First-principles data

Crystal	Symmetry	Method	Remark	ΔH_mix relative to InGa3SeS3 (P3m1) and InGa3TeS3 (P3m1) [meV atom⁻¹]
trigonal In3Ga9TeSe2S9	P31m	r2SCAN+rVV10	doubtful: it includes the strain energy of another functional's geometry	-3.230